Simulation summary

According to GFN1-xTB (tight binding), trigonal ordered ZrW0.5Mo0.5S4 (space group P3m1) (under an applied pressure of 1 GPa) (remark: doubtful: it relaxed to a cell whose proportions differ from the given one's by over 8%) has a theoretical minimum vertical band gap of 0.441 eV. At the r2SCANh level, zinc-blende ZnO shows a theoretical minimum vertical band gap of 2.026 eV. Experimentally, ZnO (F-43m) has a band gap of 3.27 eV (zinc blende). According to LDA, niningerite (MgS) (+1% (001) biaxial strain) has a theoretical minimum vertical band gap of 3.694 eV. According to LDA, trigonal tin platinum sulfide SnPt2S6 (space group P-31m) (+2% (0001) biaxial strain, out-of-plane dimension fixed) has a theoretical minimum vertical band gap of 0.857 eV. According to LDA, CuInCl4 (space group P2/m) has a theoretical minimum vertical band gap of 0.411 eV. At the r2SCAN+rVV10 level, trigonal BiSbTe2 (space group P3m1) (remark: doubtful: the gap is so narrow that the bands may be crossed or inverted) shows a theoretical minimum vertical band gap of 0.025 eV. According to HSE06@PBE, monoclinic Zn3SSeTe (space group Cm) (uniaxial strain ε = -2.4% along [010]) has a theoretical minimum vertical band gap of 1.737 eV. At the r²SCAN level, tetragonal Ge2SiN4 (space group I-42d) (-1% (001) biaxial strain) shows a theoretical minimum vertical band gap of 3.400 eV. At the GW (G0W0 from LDA) level, galena (PbS) (space group Fm-3m) (+4.5% axial strain along [110] at fixed cross-section) shows a theoretical minimum vertical band gap of 0.972 eV. In the lab, unstrained PbS (rocksalt, Fm-3m) shows a smallest direct gap of 0.41 eV (300 K). At the GGA-PBEsol level, wurtzite GaN shows a theoretical minimum vertical band gap of 1.673 eV. Experiment gives it a band gap of 3.39 eV (wurtzite, 298 K). At the rev-vdW-DF2 level, orthorhombic PbGePBr (space group Pmn2_1) (+2% (010) biaxial strain, out-of-plane dimension fixed) shows a theoretical minimum vertical band gap of 1.002 eV. According to HSE06@PBE, orthorhombic ordered Ga0.4Al0.6Sb (space group Imm2) (-1.5% (100) biaxial strain) has a theoretical minimum vertical band gap of 1.441 eV. According to GW (G0W0 from PBE), orthorhombic BeZnSeTe (space group Pmm2) has a theoretical minimum vertical band gap of 2.311 eV. At the GGA-PBEsol level, rhombohedral yttrium lead tin oxide Y2PbSnO6 (space group R-3) (same cell size and shape as La2PbSnO6) shows a theoretical minimum vertical band gap of 2.932 eV. At the HSE06@PBE level, SnGe4SiN8 (space group C2/m) (-1.2% biaxial strain in the (010) plane) shows a theoretical minimum vertical band gap of 2.674 eV. At the HSEsol level, Sc2GaAlO6 (space group Cm) (on the lattice of In2GaAlO6) shows a theoretical minimum vertical band gap of 5.108 eV. At the HSE level, tetragonal sodium manganese indium sulfide NaMn2InS4 (space group I-42m) shows a theoretical minimum vertical band gap of 3.283 eV and a highest spin moment of any atom of 4.413 μ_B. According to GW (G0W0 from LDA), LiH (space group Fm-3m) (-0.8% uniaxial strain along [111]) has a theoretical minimum vertical band gap of 4.622 eV. According to WC, a 2D slab of ordered Hf0.5Zr0.5S2 has a theoretical minimum vertical band gap of 1.087 eV. According to MS2, tetragonal calcium iron oxide CaFe2O4 (space group I4_1/amd) has a theoretical minimum vertical band gap of 1.294 eV. As measured, CaFe2O4 (Pnma) has a band gap of 1.9 eV (p-type). According to r²SCAN, rutile SnO2 has a theoretical minimum vertical band gap of 1.769 eV. Experiment gives it a band gap of 3.7 eV (n-type). At the PBE0@PBE level, a 2D slab of aluminum nitride AlN (uniaxial strain of +1.6% parallel to the shortest primitive vector) shows a theoretical minimum vertical band gap of 5.490 eV. According to r²SCAN, orthorhombic ordered Cd0.8Zn0.2Se (space group Imm2) has a theoretical minimum vertical band gap of 1.114 eV. At the r²SCAN level, Rb2TiF6 (space group P-3m1) shows a theoretical minimum vertical band gap of 5.391 eV.